Calculated properties

DFT-r2SCAN run on underdense amorphous InGaZnO4 of density 5.24 g/cm³, O atom (bonded to 3 Ga; 3.75 Å from the defect) at interstitial H (charge -1; as a hydroxyl; nearest metals Zn at 2.4 Å, In at 2.6 Å, In at 3.0 Å, Ga at 3.2 Å and Ga at 3.2 Å) (remark: such values missed their lab check; a learned potential made the glass; metals trap two of the electrons, and in HSE06 such forms are almost never as stable as charge +1; includes a lasting rearrangement of the glass) finished: nuclear quadrupole coupling constant C_Q of ¹⁷O = 6.45 MHz, asymmetry η_Q of the quadrupole coupling tensor = 0.18
DFT (LDA) run on Ruddlesden–Popper (RP) compound Sr4Ti3O10, (001) film at +2% biaxial strain, space group Aea2, the ideal Ruddlesden-Popper cell's axes a ≤ b, single domain at 0 K and fixed strain (remark: the same calculation in r2SCAN+rVV10 missed its lab check; the cell is polar, so this may be a frozen ferroelectric's response) finished: effective dielectric constant perpendicular to the film plane over a ±1 MV/cm field range = 28.5, field-induced polarization perpendicular to the film at 1 MV/cm = 2.43 μC cm⁻², out-of-plane energy storage density at 1 MV/cm = 1.21 J/cm³
DFT-PBEsol run on AlN (wurtzite), Mg content 16.7% and Ta content 8.33% of cation sites, (0001)-oriented film at -3% biaxial strain, single Al36Mg8Ta4N48 special quasirandom structure (remark: the same calculation in r2SCAN+rVV10 missed its lab check) finished: ε∞ (E ⊥ c) = 4.96, out-of-plane optical dielectric constant (parallel to c) = 5.27
CCSD(T)//ωB97X-D3(BJ) run on the gas-phase dissociative ionization e⁻ + P(SH)3 → P(SH)2⁺ + SH + 2 e⁻ (remark: not checked against measurements) finished: 0 K thermochemical threshold energy = 9.94 eV
transition-state theory on rev-vdW-DF2//r²SCAN+rVV10 run on Ge(100)-(2×1), with one Cl on each dimer atom, etch step (*Ge)2(*GeCl)GeCl + Br2(g) → (*Ge)2GeBrCl + *GeBrCl (Br2 breaking the Ge-Ge dimer bond), 1.28 nm² cell (remark: r2SCAN+rVV10 missed its lab check on barriers; a lower path may exist) finished: log10 of the reaction rate per free site in s⁻¹ from the gas phase at 1 Torr and 25 °C = -0.1, log10 of the reaction rate per free site in s⁻¹ from the gas phase at 1 Torr and 250 °C = 0.8, log10 of the reaction rate per free site in s⁻¹ from the gas phase at 1 Torr and 600 °C = 1.4, log10(k/s⁻¹) for barrier crossing from the adsorbed state at 25 °C = 7.2, log10(k/s⁻¹) for barrier crossing from the adsorbed state at 250 °C = 9.2
PBEsol on HSE06 geometries run on baddeleyite-type hafnia, aluminum at the hafnium position complexed with nitrogen at the oxygen position, charge state +1, total spin 1/2, O site with CN = 3 (avg. O–Hf 2.08 Å), point group ≈ C1 (remark: this charge is never the stable one) finished: N↑ − N↓ summed over all Al atoms = 0.00 electrons, N↑ − N↓ summed over all Hf atoms = 0.01 electrons, N↑ − N↓ summed over all N atoms = 0.68 electrons, N↑ − N↓ summed over all O atoms = 0.30 electrons
DFT (LDA) run on B-doped wurtzite GaN with B on 16.7% of cation sites, (0001)-oriented film at +1% biaxial strain, single Ga40B8N48 special quasirandom structure (remark: not checked against measurements; linear only in small strains) finished: stiffened longitudinal acoustic velocity along c = 8.28 km/s
ωB97X-D3(BJ) run on gaseous SnOI⁺, singlet, rearranged, cation of: iodooxotin finished: Hirshfeld charge on Sn = 0.91 e, Hirshfeld charge on O = -0.30 e, Hirshfeld charge on I = 0.39 e
PBEsol ΔSCF on r²SCAN+rVV10 geometries run on bare wurtzite ZnO(10-10), N atom (in C9H24HfN3; bonded to 2 C and Hf, and to Zn of the surface; one of 2 alike) of the adsorbed product of the step Hf(NEtMe)4 → Hf(NEtMe)3* + NEtMe*, coverage 0.75 per nm² (remark: not checked against measurements; the product may have lower forms) finished: change in N 1s binding energy from its value for N bonded to 2 C and one Hf in tetrakis(ethylmethylamido)hafnium(IV) vapour = 0.67 eV
rev-vdW-DF2//r²SCAN+rVV10 run on amorphous SiO2 film surface with an areal OH density of 4.1/nm², reaction [CHO2]* + MoCl5 → Cl* + [CHO2]MoCl4 at a full inhibitor layer of HCOOH (bound by HCOOH + OH* → CHO2* + H2O; 4.1 per nm²), less one molecule per cell,, slab cell with a surface area of 1.45 nm² (remark: not checked against measurements; one patch of a glass that a learned potential made; the separated products may be too high; the slab has a lower form) finished: reaction energy from the separated reactants to the separated products = 0.22 eV
rev-vdW-DF2//r²SCAN+rVV10 run on HfCl4 on an initially clean (110) surface of InAs, undissociated, 0.64 molecules/nm² (remark: the same calculation in r2SCAN+rVV10 missed its lab check) finished: binding energy to the surface (negative if bound) = -0.96 eV
DFT-r2SCAN run on zinc-blende GaAs (F-43m), F on As's site, charge +2, F relaxed off the site finished: d(F–Ga) for the 2 closest Ga neighboring F or its starting site = 2.06 Å, F–Ga stretching force constant for the 2 nearest Ga atoms among the neighbors of F and of its initial site = 1.7 eV/Å², F–Ga distance (3rd to 4th nearest Ga among the neighbors of F and of its initial site) = 3.47 Å, F–Ga stretching force constant for the 3rd to 4th nearest Ga among the neighbors of F and of its initial site = -0.4 eV/Å²
transition-state theory on ωB97M-V//PBE0-D3(BJ) run on gas-phase reaction TiH(OMe)3 → Ti(OMe)2 + MeOH (remark: not checked against measurements; the saddle lies below the separated products; unsure, as CCSD(T) disagrees; the program warned about an electronic state; the products need a change of spin) finished: log10 k_uni (s⁻¹) in the high-pressure limit at 200 °C = -11.5, log10 k_uni (s⁻¹) in the high-pressure limit at 300 °C = -7.0, log10 k_uni (s⁻¹) in the high-pressure limit at 400 °C = -3.8
optB88-vdW//rev-vdW-DF2 run on surface dissociation step AlH(CH2CHCH2)* + * → Al(CH2CHCH2)* + H* on Al/Ni-terminated NiAl(110) (remark: this method puts whole depositions too far uphill) finished: ΔE of reaction with adsorbates at infinite separation = -0.08 eV
HSE06 on r²SCAN geometries run on amorphous In-Zn oxide (In:Zn = 1:2), Zn atom (neighbours O at 1.89, 1.94 and 1.98 Å; nearest metal Zn at 2.72 Å; 1.92 Å from the defect) with the most spin in its sphere at an O vacancy (charge +1; the missing O was bonded to 4 Zn; nearest metals Zn at 1.9 Å, Zn at 1.9 Å, Zn at 2.0 Å, Zn at 2.4 Å and Zn at 3.4 Å) (remark: not checked against measurements; a learned potential made the glass; it may ionize in a larger cell; the isotropic part lacks core polarization; this form is never the stable one in HSE06) finished: a_iso(⁶⁷Zn) = 127 MHz, principal ⁶⁷Zn HFCC (smallest in magnitude) = 118 MHz, intermediate-magnitude principal value of the ⁶⁷Zn hyperfine tensor = 122 MHz, ⁶⁷Zn HFC tensor principal value of greatest magnitude = 141 MHz
DFT-HSE06 run on N_O defect in a-In-Ga-O (In/Ga = 1/2), O site originally coordinated by two Ga at 1.84 and 1.88 Å and one In at 2.17 Å (remark: a learned potential made the glass; not checked against measurements, and a related check on crystals missed; a single hole may be bound too weakly; one site in one model; includes a lasting rearrangement of the glass) finished: effective correlation energy U_eff = -0.12 eV
ωB97M-V//ωB97X-D3(BJ) run on gaseous Ti(OH)3, name: trihydroxotitanium (remark: not checked against measurements) finished: vertical ionization potential = 7.77 eV, adiabatic IE = 7.46 eV, adiabatic electron affinity = 0.18 eV, negative-ion vertical detachment energy = 0.93 eV
harmonic transition-state theory on optB88-vdW//rev-vdW-DF2 run on reaction SiCH3* → CH3* + Si* on Si-terminated CoSi2(111) precovered with 16.1 Si per nm², lateral cell area: 1.12 nm² (remark: the same calculation in rev-vdW-DF2 missed its lab check on clean surfaces' barriers) finished: decadic logarithm of the forward rate coefficient in s⁻¹ at 200 °C = -5.6, decadic logarithm of the forward rate coefficient in s⁻¹ at 300 °C = -2.3, decadic logarithm of the forward rate coefficient in s⁻¹ at 400 °C = 0.1, log10 of the site-normalized backward rate constant in s⁻¹ at unit coverages, 300 °C = -5.1
transition-state theory on rev-vdW-DF2//r²SCAN+rVV10 run on clean TiSi2(001) with the C54 structure, reaction [C4H9O3P]H* + Hf(NMe2)4 → [C4H9O3P]Hf(NMe2)3* + HNMe2 (Hf(NMe2)4 = tetrakis(dimethylamido)hafnium) at a full inhibitor layer of butylphosphonic acid (bound by BuPO3H2 → PC4H10O3* + H*; 3.8 per nm²), less one molecule per cell,, in-plane cell area 1.57 nm², pressure of the gas 10 Pa (remark: not checked against measurements; a chelated product may be lower; from a constrained structure, not a true saddle; the slab has a lower form; the true top may be higher; with estimated vibrations) finished: decadic logarithm of the reverse reaction rate constant, k in s⁻¹, at 250 °C = -0.2
DD-PBE0 on HSE06 geometries run on 4H-SiC (P63mc), B on Si's site next to B on Si's site, 4H polytype, charge -1, spin 1/2, on the hexagonal site of Si and the hexagonal site of Si, about C1 symmetry, nucleus: Si with 4 C at 1.87 to 1.90 Å, 1.87 Å from the atom with the most spin, mean of 2 alike (remark: the isotropic part lacks core polarization) finished: Si-29 contact hyperfine constant = 25.1 MHz, ²⁹Si anisotropic hyperfine parameter b (with A∥ = a + 2b) = 0.80 MHz
r²SCAN+rVV10 run on 5-layer stack of BN in Ab Ca Ac Ca Ac stacking, site letters run upward through the stack, cations lowercase and anions uppercase (remark: not checked against measurements) finished: CBM energy at the M point referenced to the top-surface vacuum level = -1.219 eV, projected weight of the lowest-energy conduction band state on layer 1 from the bottom = 6 %, projected weight of the lowest-energy conduction band state on layer 2 from the bottom = 22 %, projected weight of the lowest-energy conduction band state on layer 3 from the bottom = 37 %, projected weight of the lowest-energy conduction band state on layer 4 from the bottom = 28 %, projected weight of the lowest-energy conduction band state on layer 5 from the bottom = 7 %
rev-vdW-DF2 run on CH2CH(ads) → C2H2(ads) + H(ads) on Si-terminated Mo3Si(110) (remark: this method missed its lab check) finished: intrinsic activation energy of the surface step, from the adsorbed reactant = 0.71 eV
DFT-PBEsol run on tetragonal (P42/nmc) ZrO2 with Ge on 12.5% of the cation sites, stress-free, one quasi-random Zr28Ge4O64 cell (remark: not checked against measurements; the tetragonal cell is distorted, and is tetragonal only on average) finished: orientationally averaged ε_∞ = 5.43
DFT-r2SCAN run on amorphous phase of In-Ga-Zn-O with 1:3:2 cation stoichiometry, Ga atom (bonded to 4 O; 3.79 Å from the defect) at an O vacancy holding two H (charge +2; as one H on metal and a hydroxyl; the missing O was bonded to 2 Ga and 1 Zn; nearest metals Ga at 1.9 Å, Ga at 2.0 Å, Zn at 2.9 Å, Ga at 3.3 Å and Ga at 3.3 Å) (remark: such values missed their lab check; a learned potential made the glass) finished: ⁷¹Ga NMR quadrupolar coupling parameter C_Q = -9.0 MHz, asymmetry η_Q of the quadrupole coupling tensor = 0.35
ωB97M-V without VV10//ωB97X-D3(BJ) run on gaseous ZnMe(OtBu), name: (tert-butoxo)(methyl)zinc (remark: not checked against measurements) finished: orientationally averaged static electronic polarizability = 13.8 Å3
r²SCAN+rVV10 run on monoclinic (P21/c) Hf0.5Zr0.5O2 with Si on 6.25% of the cation sites, clamped to the polar phase's (001) plane at +2% biaxial strain, in its own lowest orientation, one quasi-random Hf15Zr15Si2O64 cell (remark: not checked against measurements) finished: mean static k value at fixed strain = 18.1, static permittivity normal to the film at fixed strain, with its long axis in the film's plane and its twofold axis in the film's plane = 20.1, orientationally averaged ε_∞ = 4.62, smallest principal static relative permittivity, strain-clamped = 15.6, intermediate principal clamped static permittivity ε^S = 18.5, largest principal static dielectric constant at fixed strain = 20.4
scalar-relativistic r²SCAN run on an isolated pair of neutral Ti and Hg atoms, lowest electronic state found, positive if the Hg end is positive finished: dipole moment at a separation of 0.3 Å = 2.01 D, dipole moment at a separation of 0.35 Å = 2.16 D, dipole moment at a separation of 0.4 Å = -0.87 D, dipole moment at a separation of 0.45 Å = -1.57 D, dipole moment at a separation of 0.5 Å = -1.69 D, dipole moment at a separation of 0.6 Å = -3.81 D
rev-vdW-DF2 run on isolated chlorine adatom on an unsupported phosphorene monolayer (remark: not checked against measurements) finished: binding energy of the free neutral atom to the sheet (positive if bound) = 1.81 eV
rev-vdW-DF2//r²SCAN+rVV10 run on bare Nb(110), reaction SiMe3(NMe2) → SiMe3* + NMe2* (dissociative adsorption), 1.23 nm² cell (remark: not checked against measurements) finished: ΔE_rxn from the separated reactants to the product = -1.76 eV
RPBE//rev-vdW-DF2 run on MoO2Cl adsorbed on the Mo/N-terminated (001) surface of β-Mo2N (remark: the same calculation in rev-vdW-DF2 missed its lab check on binding energies) finished: adsorption free energy in the harmonic approximation at 200 °C and 10 Pa = -2.33 eV, adsorption free energy in the harmonic approximation at 300 °C and 10 Pa = -2.02 eV, adsorption free energy in the harmonic approximation at 400 °C and 10 Pa = -1.72 eV
DFT-r2SCAN run on RuSi (Pm-3m), Cl trapped at a vacancy of Ru, Cl next to 6 Si and 2 Ru finished: net Bader charge of chlorine = -0.96 e, Cl Bader volume = 14.7 Å3
DD-PBE0 on HSE06 geometries run on AlN (aluminum nitride), native nitrogen interstitial, charge +2, spin 1/2, about C1 symmetry, nucleus: Al with 4 N at 1.82 to 1.93 Å, 1.93 Å from the atom with the most spin (remark: the isotropic part lacks core polarization) finished: isotropic hyperfine parameter a for ²⁷Al = 6.08 MHz, ²⁷Al dipolar hyperfine coupling b (A_∥ = a_iso + 2b) = 3.13 MHz